DFT results

We ran r2SCAN on Zn3Mg4 in I4/mmm and found that its worst-axis resistivity scaling figure of merit ρ0 × λ is 10.3 ×10⁻¹⁶ Ω m².
When ScHf2InC in P4/mmm is calculated with r2SCAN, the electron occupation of the 3d subshell per scandium atom is 1.8, the normalized first moment of the occupied Sc 3d projected density of states about EF is -2.37 eV, the electron occupation of the 5d subshell per hafnium atom is 3.0, the normalized first moment of the occupied Hf 5d projected density of states about EF is -2.69 eV, the electron occupation of the 5s subshell per indium atom is 1.1 and the normalized first moment of the occupied In 5s projected density of states about EF is -6.62 eV.
We ran r2SCAN on La5YAl6 in Immm and found that its imaginary part of the dielectric constant due to interband transitions at 3 eV is 13 and its imaginary part of the dielectric constant due to interband transitions at 5 eV is 4.8.
When Ni3Sr2Si2 in Pmma is calculated with r2SCAN (remark: metallic, and in good metals electrons carry most of the heat), the bulk modulus divided by modulus of rigidity is 2.01, the longitudinal wave velocity is 5.00 km/s, the transverse elastic wave velocity vt is 2.73 km/s, the average acoustic velocity is 3.05 km/s, the Debye temperature is 340 K and the minimum phonon thermal conductivity is 0.82 W m-1 K-1.
We ran r2SCAN on AuAs2 in C2/c and found that its absorption cross section per particle volume (C_abs/V) for a small sphere immersed in water, 400 to 700 nm is 10 μm²/μm³ and its absorption cross section per particle volume (C_abs/V) for a small sphere immersed in water, 700 to 1350 nm is 6.9 μm²/μm³.
We ran r2SCAN+U+rVV10 on SnMnF4 in C2 (remark: elastically unstable) and found that its second-order elastic constant C11 is 66.7 GPa, its second-order elastic constant C12 is 10.1 GPa, its second-order elastic constant C13 is 19.7 GPa, its second-order elastic constant C22 is 66.1 GPa, its second-order elastic constant C23 is 24.8 GPa and its second-order elastic constant C33 is 53.0 GPa.
We ran HSE06 on ordered Cs0.375Rb0.5K0.125F in R-3m and found that its calculated band gap with SOC is 7.34 eV.
When InBeF3 in Pnma is calculated with r2SCAN shifted to the HSE06 gap, the E_onset (direct absorption, α = 1/μm) is 3.36 eV, the calculated absorption onset energy minus bandgap is 0.30 eV, the E_onset (direct absorption, α = 10/μm) is 3.48 eV, the absorption coefficient at 589 nm from direct transitions is 0.00 per μm and the ideal solar conversion efficiency of a 0.5 micron thick PV cell without phonon-assisted absorption is 1.8 %.